DFT results

Q: What does r2SCAN+rVV10 give for P63/mmc C(0001) on R-3m CuGaO2(01-12) (remark: this method failed a lab check: work of separation)?
A: The interfacial work of separation is 0.41 J m⁻².

Q: What does r2SCAN+rVV10 with HSE06 band edges give for P4/nmm BiOF(001)/Fm-3m PbSe(100)?
A: The VBO (film relative to the substrate) is -3.26 eV.

Task: estimate the r2SCAN+rVV10 result for a P-4m2 InGaP2(112) [zincblende (110)]/P-4m2 AlInAs2(112) [zincblende (110)] junction, lattice match 2.
Answer: interfacial work of separation 1.73 J m⁻², closest atomic contact across the interface 2.39 Å and interfacial dipole step Δ_dip 0.09 eV

Q: What does r²SCAN give for the interface between CuW and amorphous SiO2 (remark: a learned potential made the glass)?
A: The effective work function (EWF) is 4.079 eV, the work function of the metal surface exposed by separating the interface is 4.209 eV and the unrelaxed interfacial separation energy per unit area is 0.893 J m⁻².

Q: What does HSE06+SOC give for the SiGe (Ge fraction 0.625)–SiSn (Sn fraction 0.125) heterointerface, pseudomorphic on Si0.875Sn0.125(001)?
A: The CBO (second layer relative to the first layer) is -0.279 eV, the VBO (first layer relative to the second layer) is 0.172 eV, the computed band gap of the first layer is 0.936 eV and the computed band gap of the second layer is 0.829 eV.

Task: estimate the r2SCAN+rVV10 result for Fe(110) on top of ScB2(10−11).
Answer: interfacial work of separation 3.93 J m⁻², W_ad (capped at 2γ_metal) 3.93 J m⁻², contact angle 67 deg and equilibrium interfacial distance d_0 1.73 Å

Q: What does r2SCAN+rVV10 with HSE06 band edges give for Fm-3m Co2FeAl(100) on a Fm-3m CaS(100) substrate (remark: this method failed a lab check: a barrier's change between two metals on one substrate)?
A: The n-type barrier height is 0.63 eV and the p-type barrier height is 2.77 eV.

Task: estimate the r2SCAN+rVV10 result for Pm-3m FeCo(110) on Pnma Cr3C2(001).
Answer: minimum distance across the interface d_min 2.25 Å

Task: estimate the r2SCAN+rVV10 with HSE06 band edges result for Imm2 Cu2GeTe3(010) on P-4m2 InGaSb2(001) [zincblende (100)] (remark: this method failed a lab check: a barrier's change between two metals on one substrate).
Answer: n-type barrier height 0.37 eV and p-type barrier height -0.25 eV

Q: What does r2SCAN+rVV10 with HSE06 band edges give for P2/c MgWO4(110)/Fm-3m HfO2(110)?
A: The VBO (film relative to the substrate) is -0.91 eV and the CBO (film relative to the substrate) is -1.53 eV.

Q: What does r2SCAN+rVV10 give for a Fm-3m K2Pt(110)/Fd-3m La2Zr2O7(110) junction?
A: The interfacial work of separation is 0.68 J m⁻², the minimum distance across the interface d_min is 2.59 Å and the interface dipole (ID) is -0.41 eV.

Task: estimate the r2SCAN+rVV10 with HSE06 band edges result for C2/c SrGeO3(11-1)/P4/ncc Sr3SiO5(100).
Answer: VBO (film relative to the substrate) -1.38 eV and CBO (film relative to the substrate) -1.72 eV